Calculated properties

| Formula | Symmetry | System | Functional | Remark | Highest phonon wavenumber at q = 0 (without LO–TO splitting) [1/cm] |
|---|---|---|---|---|---|
| WCu2 | I4/mmm | fixed TaCu2 cell | HSE06 hybrid DFT | without LO-TO splitting | 207 |